Simulation summary

- intermetallic Sc3Pd12Sn [P4/mmm, tetragonal]: DFT (PBEsol) density of states within about 0.4 eV of the Fermi energy 0.631 states/eV per atom